compound	symmetry	system	functional	remark	result
monoclinic As2Se3	P21/c	C on Se's site, on the 4e site with 2 As neighbours at a mean 2.41 Å, with the pure elements as reservoirs	r2SCAN+rVV10 with HSE06 band edges	a lower state may be missing; not checked against measurements	defect formation energy E^f for a mid-gap Fermi level 3.09 eV; most stable charge state with the Fermi level at midgap 0.00 e
zinc-blende gallium(III) phosphide	-	F on the P site (FP), Δμi = 0 for all elements, relative to the elemental phases	r2SCAN with HSE06 band edges	not checked against measurements	defect formation energy E^f for a mid-gap Fermi level -0.64 eV; most stable charge state with the Fermi level at midgap 0.00 e
rhombohedral YOF	R-3m	W on Y's site, with the pure elements as reservoirs	rev-vdW-DF2 with HSE06 band edges	not checked against measurements	defect formation energy E^f for a mid-gap Fermi level 7.13 eV; most stable charge state with the Fermi level at midgap 2 e
CaF2	Fm-3m	P on Ca's site, with the pure elements as reservoirs	r2SCAN with HSE06 band edges	not checked against measurements	defect formation energy E^f for a mid-gap Fermi level 9.07 eV; most stable charge state with the Fermi level at midgap 1 e
tetragonal perovskite barium titanium oxide	-	Hf on the Ba site (HfBa), Δμi = 0 for all elements, relative to the elemental phases	rev-vdW-DF2 with HSE06 band edges	the perfect host is probably unstable at 0 K; not checked against measurements	defect formation energy E^f for a mid-gap Fermi level -1.08 eV; most stable charge state with the Fermi level at midgap 2 e
rhombohedral antimony tritelluride	-	Mo at an interstitial site (Moᵢ), Δμi = 0 for all elements, relative to the elemental phases	r2SCAN+rVV10 with HSE06 band edges	an unsure finite-size correction; a lower state may be missing; not checked against measurements	defect formation energy E^f for a mid-gap Fermi level 1.98 eV; most stable charge state with the Fermi level at midgap 2 e
2H-molybdenum(IV) selenide	-	Al on the Mo site (AlMo), Δμi = 0 for all elements, relative to the elemental phases	rev-vdW-DF2 with HSE06 band edges	not checked against measurements	defect formation energy E^f for a mid-gap Fermi level 2.45 eV; most stable charge state with the Fermi level at midgap -1 e
3C-SiC	F-43m	Er on C's site, with the pure elements as reservoirs	DFT-HSE06	the guest's 4f shell is frozen; not checked against measurements	defect formation energy E^f for a mid-gap Fermi level 9.04 eV; most stable charge state with the Fermi level at midgap 2 e; formation energy in the +4 charge state with the Fermi level at the valence band maximum 5.47 eV; formation energy in the +3 charge state with the Fermi level at the valence band maximum 5.74 eV; formation energy in the +2 charge state with the Fermi level at the valence band maximum 6.82 eV
beta-trisilicon tetranitride	-	Ce on the Si site (CeSi), Δμi = 0 for all elements, relative to the elemental phases	rev-vdW-DF2 with HSE06 band edges	not converged with the cell's size; not checked against measurements	defect formation energy E^f for a mid-gap Fermi level 3.23 eV; most stable charge state with the Fermi level at midgap 0.00 e
sinoite (disilicon dinitride oxide)	-	Cu at an interstitial site (Cuᵢ), Δμi = 0 for all elements, relative to the elemental phases	DFT-HSE06	a lower state may be missing; not checked against measurements	defect formation energy E^f for a mid-gap Fermi level 2.39 eV; most stable charge state with the Fermi level at midgap 1 e; formation energy in the +1 charge state with the Fermi level at the valence band maximum -0.90 eV; formation energy in the -1 charge state with the Fermi level at the valence band maximum 8.67 eV
sapphire (aluminium oxide)	-	Ta on the Al site (TaAl), Δμi = 0 for all elements, relative to the elemental phases	rev-vdW-DF2 with HSE06 band edges	not checked against measurements	defect formation energy E^f for a mid-gap Fermi level 3.71 eV; most stable charge state with the Fermi level at midgap 2 e
2H-molybdenum(IV) telluride	-	Nb on the Mo site (NbMo), Δμi = 0 for all elements, relative to the elemental phases	DFT-HSE06	a hybrid suits this metal reservoir poorly; not checked against measurements	defect formation energy E^f for a mid-gap Fermi level -1.05 eV; most stable charge state with the Fermi level at midgap -1 e; formation energy in the 0 charge state with the Fermi level at the valence band maximum -0.63 eV; formation energy in the -1 charge state with the Fermi level at the valence band maximum -0.44 eV
alpha-Ga2O3	R-3c	Si on Ga's site, with the pure elements as reservoirs	DFT-HSE06	not checked against measurements	defect formation energy E^f for a mid-gap Fermi level -2.59 eV; most stable charge state with the Fermi level at midgap 1 e; formation energy in the +1 charge state with the Fermi level at the valence band maximum -4.91 eV
anatase titania	No. 141	Ca on the Ti site (CaTi), Δμi = 0 for all elements, relative to the elemental phases	rev-vdW-DF2 with HSE06 band edges	not checked against measurements	defect formation energy E^f for a mid-gap Fermi level 4.18 eV; most stable charge state with the Fermi level at midgap -2 e
CuAu-ordered GaAlAs2	P-4m2	Pt on Ga's site, an ordered alloy, with the pure elements as reservoirs	DFT-HSE06	a hybrid suits this metal reservoir poorly; not checked against measurements	defect formation energy E^f for a mid-gap Fermi level 2.02 eV; most stable charge state with the Fermi level at midgap -1 e; formation energy in the +1 charge state with the Fermi level at the valence band maximum 1.79 eV; formation energy in the 0 charge state with the Fermi level at the valence band maximum 2.12 eV; formation energy in the -1 charge state with the Fermi level at the valence band maximum 2.94 eV; formation energy in the -2 charge state with the Fermi level at the valence band maximum 4.44 eV
ZrO2	P42/nmc	interstitial Pd, with the pure elements as reservoirs	r2SCAN with HSE06 band edges	a lower state may be missing; not checked against measurements	defect formation energy E^f for a mid-gap Fermi level 4.88 eV; most stable charge state with the Fermi level at midgap 2 e
hexagonal boron nitride	-	Ag at an interstitial site (Agᵢ), Δμi = 0 for all elements, relative to the elemental phases	rev-vdW-DF2 with HSE06 band edges	a lower state may be missing; not checked against measurements	defect formation energy E^f for a mid-gap Fermi level 3.84 eV; most stable charge state with the Fermi level at midgap 1 e
cubic boron monoarsenide	No. 216	Zr on the B site (ZrB), Δμi = 0 for all elements, relative to the elemental phases	DFT-HSE06	a hybrid suits this metal reservoir poorly; not checked against measurements	defect formation energy E^f for a mid-gap Fermi level 3.72 eV; most stable charge state with the Fermi level at midgap 1 e; formation energy in the +1 charge state with the Fermi level at the valence band maximum 2.80 eV; formation energy in the 0 charge state with the Fermi level at the valence band maximum 4.09 eV
C-type dysprosium(III) oxide	-	P on the Dy site (PDy), substitutional 8a site bonded to 6 O, mean bond length at the site 2.28 Å, atoms exchanged with the pure elemental phases	r2SCAN with HSE06 band edges	the guest's 4f shell is frozen; not checked against measurements	defect formation energy E^f for a mid-gap Fermi level 5.78 eV; most stable charge state with the Fermi level at midgap 2 e
zinc-blende Ge₀.₅Si₀.₅	No. 216	La on the Ge site (LaGe), Δμi = 0 for all elements, relative to the elemental phases	r2SCAN with HSE06 band edges	not converged with the cell's size; not checked against measurements	defect formation energy E^f for a mid-gap Fermi level 2.35 eV; most stable charge state with the Fermi level at midgap -1 e
rhombohedral Bi2Te3	R-3m	C on Bi's site, with the pure elements as reservoirs	rev-vdW-DF2 with HSE06 band edges	not checked against measurements	defect formation energy E^f for a mid-gap Fermi level 4.69 eV; most stable charge state with the Fermi level at midgap 0.00 e
wurtzite GaN	P63mc	Pb on Ga's site, with the pure elements as reservoirs	DFT-HSE06	not checked against measurements	defect formation energy E^f for a mid-gap Fermi level 3.78 eV; most stable charge state with the Fermi level at midgap 1 e; formation energy in the +1 charge state with the Fermi level at the valence band maximum 2.17 eV
cubic SrTiO3	Pm-3m	Hf on Sr's site, with the pure elements as reservoirs	rev-vdW-DF2 with HSE06 band edges	not checked against measurements	defect formation energy E^f for a mid-gap Fermi level -1.34 eV; most stable charge state with the Fermi level at midgap 2 e
B-tantalum(V) oxide	-	Cr at an interstitial site (Crᵢ), Δμi = 0 for all elements, relative to the elemental phases	rev-vdW-DF2 with HSE06 band edges	a lower state may be missing; not checked against measurements	defect formation energy E^f for a mid-gap Fermi level -2.82 eV; most stable charge state with the Fermi level at midgap 3 e
magnesia	No. 225	K on the Mg site (KMg), Δμi = 0 for all elements, relative to the elemental phases	DFT-HSE06	not checked against measurements	defect formation energy E^f for a mid-gap Fermi level 5.69 eV; most stable charge state with the Fermi level at midgap -1 e; formation energy in the 0 charge state with the Fermi level at the valence band maximum 8.41 eV; formation energy in the -1 charge state with the Fermi level at the valence band maximum 8.96 eV
indium(III) antimonide-I	-	Zr on the In site (ZrIn), Δμi = 0 for all elements, relative to the elemental phases	DFT-HSE06	an unsure finite-size correction; a hybrid suits this metal reservoir poorly; not checked against measurements	defect formation energy E^f for a mid-gap Fermi level 0.53 eV; most stable charge state with the Fermi level at midgap 1 e; formation energy in the +1 charge state with the Fermi level at the valence band maximum 0.35 eV
IGZO	No. 160	K on the In site (KIn), Δμi = 0 for all elements, relative to the elemental phases	r2SCAN with HSE06 band edges	not checked against measurements	defect formation energy E^f for a mid-gap Fermi level 4.71 eV; most stable charge state with the Fermi level at midgap -2 e
ordered InAs₀.₂₅P₀.₇₅	No. 215	B at an interstitial site (Bᵢ), ordered alloy, elemental reference states for all atomic chemical potentials	DFT-HSE06	a lower state may be missing; not checked against measurements	defect formation energy E^f for a mid-gap Fermi level 3.25 eV; most stable charge state with the Fermi level at midgap 1 e; formation energy in the +3 charge state with the Fermi level at the valence band maximum 2.17 eV; formation energy in the +1 charge state with the Fermi level at the valence band maximum 2.68 eV
3R-molybdenum(IV) sulfide	No. 160	F at an interstitial site (Fᵢ), Δμi = 0 for all elements, relative to the elemental phases	r2SCAN+rVV10 with HSE06 band edges	a lower state may be missing; not checked against measurements	defect formation energy E^f for a mid-gap Fermi level -0.63 eV; most stable charge state with the Fermi level at midgap -1 e
HfZrO4	Cmmm	interstitial P, with the pure elements as reservoirs	rev-vdW-DF2 with HSE06 band edges	a lower state may be missing; not checked against measurements	defect formation energy E^f for a mid-gap Fermi level 1.60 eV; most stable charge state with the Fermi level at midgap 3 e
rhombohedral germanium monotelluride	-	As on the Te site (AsTe), Δμi = 0 for all elements, relative to the elemental phases	r2SCAN+rVV10 with HSE06 band edges	not checked against measurements	defect formation energy E^f for a mid-gap Fermi level 0.19 eV; most stable charge state with the Fermi level at midgap -1 e
magnesium aluminum oxide spinel	-	Cl at an interstitial site (Clᵢ), Δμi = 0 for all elements, relative to the elemental phases	r2SCAN with HSE06 band edges	a lower state may be missing; not converged with the cell's size; the guest may have taken a host atom's site; not checked against measurements	defect formation energy E^f for a mid-gap Fermi level 6.32 eV; most stable charge state with the Fermi level at midgap 0.00 e